Simulation summary

At the r2SCAN+rVV10 level, C18H10CrN2O6 (space group P-1) shows a N 2p PDOS per atom integrated over occupied states of 3.0, a VBM-referenced center of mass of the occupied N 2p partial DOS of -6.68 eV, a H 1s PDOS per atom integrated over occupied states of 0.7, a VBM-referenced center of mass of the occupied H 1s partial DOS of -6.04 eV, a Cr 3d PDOS per atom integrated over occupied states of 5.4 and a VBM-referenced center of mass of the occupied Cr 3d partial DOS of -1.72 eV.